Computed values

With r2SCAN, we obtain for Ca2AlRuO6 in C2/m a shortest Al–O bond length of 1.89 Å, a shortest Ru–O bond length of 1.94 Å and a shortest Ca–O bond length of 2.31 Å.
Calculations on RaSrGa4O8 in Imm2 with r2SCAN shifted to the HSE06 gap yield a refractive index n along [100] at λ = 589 nm of 1.78, a refractive index along the b axis at 589 nm of 1.81 and a refractive index for 589 nm light polarised parallel to the c-axis of 1.80.